Calculated properties

Formula, Symmetry, Theory, Result
Al1 Pt2 Zn3, "Fd-3m, #227", r²SCAN, density of states at the Fermi level with spin-orbit coupling 0.30 per eV per atom; E_coh (SOC) 3.65 eV per atom
Hg4 In3 Li4, "P2/m, #10", r²SCAN, density of states at the Fermi level with spin-orbit coupling 0.32 per eV per atom
Ce5ThN6, C2/m, r²SCAN, density of states at the Fermi level with spin-orbit coupling 0.82 per eV per atom
Au1 Cu4 Y1, "F-43m, #216", r²SCAN, density of states at the Fermi level with spin-orbit coupling 0.49 per eV per atom